Calculated properties

Within r2SCAN + T-matrix and Boltzmann transport, the Pd_Ga defect in monoclinic gallium(III) oxide (octahedral Ga site, charge +1, no free-carrier scattering, averaged over directions) (remark: this method missed its lab check on dopants that give free carriers; the defect's scattering is probably a little low) is found to have a defect concentration n_d that lowers κ_L by 10% at 300 K of 2.1e+20 cm^-3.
The Zn_In defect in bixbyite indium(III) oxide (C2-symmetric In site, charge +3, 2 unpaired electrons, no free-carrier scattering) was studied in r2SCAN + T-matrix and Boltzmann transport (remark: this method missed its lab check on dopants that give free carriers; the defect's scattering is probably a little low; leaves out scattering by the defect's spin or reorientation; rough, as an atom is too loosely held to be harmonic; sensitive to a small gap between the defect's levels), where its defect concentration n_d that lowers κ_L by 10% at 300 K equals 8.1e+18 cm^-3 and its defect concentration n_d that lowers κ_L by 50% at 300 K equals 1.8e+20 cm^-3.
Within r2SCAN + T-matrix and Boltzmann transport, the Ru_i defect in diamond cubic silicon (Fd-3m) (neutral, 2 unpaired electrons) (remark: this method missed its lab check; leaves out scattering by the defect's spin or reorientation) is found to have a defect concentration n_d that lowers κ_L by 10% at 300 K of 2.9e+18 cm^-3 and a defect concentration n_d that lowers κ_L by 50% at 300 K of 6e+19 cm^-3.
The Cu_Zn defect in wurtzite zinc oxide (P6_3mc) (charge +1, 2 unpaired electrons, no free-carrier scattering, averaged over directions) was studied in PBEsol (partly with r2SCAN force constants) + T-matrix and Boltzmann transport (remark: the same calculation in r2SCAN missed its lab check on dopants that give free carriers; the defect's scattering is probably a little low; leaves out scattering by the defect's spin or reorientation; the change in the bonds probably reaches beyond the atoms calculated; from a small supercell, whose images affect the defect strongly; sensitive to a small gap between the defect's levels), where its defect concentration n_d that lowers κ_L by 10% at 300 K equals 3.5e+19 cm^-3 and its defect concentration n_d that lowers κ_L by 50% at 300 K equals 5.3e+20 cm^-3.